* FeScBa2O6 (P4/mmm), spins up-up-down: rVV10 (remark: doubtful) energy referenced to the calculation started from parallel spins 53.31 meV per Fe atom
* HgZn2Se3 (P1): PBEsol effective mass of electrons 0.18 m_e
* ZrBi2Ag2O4Se2 (I4/mmm), +1.5% biaxial strain in the (001) plane, other dimensions held: r2SCAN threshold energy for strong absorption (10 per micrometer) 1.851 eV, spectral reflectance at 589 nm 33.15 %, RI at 589 nm 3.457, RI at 193 nm 1.854, k at 193 nm 1.838
* PtSnO4 (Cmmm): SevenNet-l3i5 (machine-learned potential) (remark: without LO-TO splitting) ω_max(Γ) 711 cm-1
* CuV (P4/mmm): PBEsol+DMFT maximum long-time d-shell magnetic moment in the paramagnetic phase 0.561 μB, maximum short-time (τ = 0) d-shell moment 2.010 μB, mass enhancement m*/m 1.473
* PbFBr (Cmcm): TASK (remark: doubtful) effective mass of electrons 0.37 m_e
* WTaO5 (C2/c): GAM (remark: doubtful: it relaxed to a cell whose proportions differ from the given one's by over 8%) electronic density of states near the Fermi level (within about 0.4 eV) 0.550 states/eV per atom
* TiSrB4 (P6/mmm): MACE-MPA-0 (machine-learned potential) (remark: without LO-TO splitting) ω_max(Γ) 666 cm-1